formula	system	method	remark	mean static electronic polarizability [Å³]
gaseous Ga(NMe2)3	name: tris(dimethylamido)gallium	ωB97M-V without VV10//ωB97X-D3(BJ)	not checked against measurements	19.9
gaseous W(NH2)	name: amidotungsten	ωB97M-V without VV10//ωB97X-D3(BJ)	not checked against measurements; a ground state's spin is unsure	12.5